| formula | space group | case | theory | remark | result |
|---|---|---|---|---|---|
| Si(100)-(2×1) passivated with one H per dimer atom (two per dimer) | - | etch step F2(g) → 2 F (together on a further Si), with the surface's Si-Si and Si-H parted (the first reaction of F2 near the Si-Si dimer bond of (*Si)2(*SiH)SiF), 1.18 nm² cell | r2SCAN+rVV10 | not checked against measurements; other bonds change too | reaction energy (from the separated reactants to the product) -7.51 eV |
| Mo(CO)6 adsorbed on bare C54-TiSi2(001) | - | coverage 0.64 per nm², intact | r2SCAN+rVV10 in VASP | not checked against measurements; the thin slab distorts; the surface is metastable, as it has a lower form; at best metastable, as a reacted form is lower in r2SCAN+rVV10 | adsorption energy (negative if bound) -3.42 eV |
| TiP-type ZrAs | P63/mmc | r2SCAN structure | LAK | - | mean Fermi velocity 4.91 ×10⁵ m/s |
| aqueous conversion of [Cd(C2H4NO2)(H2O)4]⁺ (octahedral, singlet, ligand bound by 1 amine N and 1 carboxyl O) to [Cd(C2H4NO2)(H2O)5]⁺ (pentagonal bipyramidal, singlet, ligand bound by 1 amine N and 1 carboxyl O) | - | balanced by liquid water; ligand, in any protonation state: glycinate | ωB97M-V/SMD//B3LYP-D4 with 12 explicit outer waters and a learned potential's vibrations | not checked against measurements; unsure by about 10 kJ/mol | standard Gibbs energy change at 25 °C 10.0 kJ/mol |
| first intermediate in the aqueous cleavage of the Si-H bond of Si(AsH2)(SiH3)(OH)-H (a cluster model of silicon with arsenic) by F⁻ | - | 3 further explicit waters, etchant at 1 mol/L, associative path; at this point: adduct | ωB97M-V/SMD//B3LYP-D4 | - | Si-H Wiberg bond order (bond to the leaving group) 0.86; intrinsic atomic orbital charge on the central Si 1.01 e; intrinsic atomic orbital charge on the leaving H -0.20 e; Si-F Wiberg bond order (new bond) 0.39 |
| shorted FeCAP made of (001)-oriented Pca21 Hf0.5Zr0.5O2 and Ta(110) electrodes | - | 8 cation planes thick, ordered alloy, bcc Ta strained to fit the film, abrupt single-domain model, polarization counted from cubic fluorite, at the interface that the polarization points toward | r2SCAN+rVV10 | not checked against measurements | areal density of contacts from the film's Hf to the electrode's Ta 18.9 per nm²; shortest length of contacts from the film's Hf to the electrode's Ta 2.96 Å; mean length of contacts from the film's Hf to the electrode's Ta 3.51 Å |
| a-In-Zn-O (cation ratio In:Zn = 1:3) | - | O atom (bonded to 4 Zn; 3.63 Å from the defect) at an O vacancy (charge +2; the missing O was bonded to 1 In and 3 Zn; nearest metals Zn at 1.9 Å, In at 2.6 Å, Zn at 2.7 Å, Zn at 2.7 Å and Zn at 3.1 Å) | LAK on r2SCAN geometries | such values missed their lab check; a learned potential made the glass | quadrupole coupling C_Q of ¹⁷O -2.23 MHz |
| hydrogen interstitial (H_i) in amorphous In-Zn oxide with In:Zn = 1:5 | - | 150-atom sample no. 6 | HISS | a learned potential made the glass; not checked against measurements | transition level below conduction band (+1/-1, between each charge's most stable site, counting only the hydride at -1) -0.36 eV; transition level below conduction band (+1/-1, between each charge's most stable site) -0.36 eV |
| a-InGaZnO4 | - | O atom (bonded to 1 In, 1 Ga and 1 Zn; 3.49 Å from the defect) at interstitial H (charge -1; as H on metal; nearest metals Zn at 1.7 Å, Zn at 1.7 Å, Zn at 2.6 Å, Zn at 2.8 Å and Zn at 3.3 Å) | r2SCAN | not checked against measurements; a learned potential made the glass; usually not the lowest form at this charge; includes a lasting rearrangement of the glass; without the cell's charged background, about 0.2 eV higher per unit of positive charge; with the core hole its sign may differ | initial-state O 1s binding-energy shift (relative to its element's mean in the defect-free film) -0.57 eV; initial-state O 1s binding-energy shift (relative to the same atom without the defect) 0.10 eV |
| Al–Br bond cleavage (Al(CH3CH(CH2)CH3)3Br* → Al(CH3CH(CH2)CH3)3* + Br*) on the Al termination of γ-TiAl(110) | - | - | optB88-vdW//rev-vdW-DF2 | this method puts whole depositions too far uphill | reaction energy (each species adsorbed separately) 0.26 eV |
| Ni31Si12 | P321 | - | rev-vdW-DF2 | - | highest phonon frequency, without LO-TO splitting 401 cm-1; zero-point energy 0.042 eV/atom; vibrational entropy at 298 K per mole of formula units 1167.4 J/(mol K) |
| NH2NH coadsorbed with acac on Ru(0001) (acac preadsorbed at 2.5 nm⁻²) | - | 1.59 nm² cell, acac: acetylacetonate | RPBE//rev-vdW-DF2 | the same calculation in rev-vdW-DF2 missed its lab check on clean surfaces; the clean surface's cell may differ in width | change in adsorption energy from the clean surface (positive if weaker) -0.05 eV |